Computed values

[transition-state theory on rev-vdW-DF2//r²SCAN+rVV10 (no better than guessing on published processes)] bare Ru(0001) versus amorphous TiO2 with 4.1 OH per nm², initial uptake of TiCl4 with no inhibitor, precursor at 10 Pa (remark: this method missed its lab check on sticking probabilities; first steps on ideal surfaces, not a film's selectivity; one patch of a glass that a learned potential made; this approach missed its lab check on selectivity; uptake on Ru(0001) may be too high; uptake on TiO2 may be too high): log10 of the relative uptake rate on Ru(0001) versus TiO2 at 150 °C = 0.0, log10 of the relative uptake rate on Ru(0001) versus TiO2 at 250 °C = 0.0, log10 of the relative uptake rate on Ru(0001) versus TiO2 at 350 °C = 0.0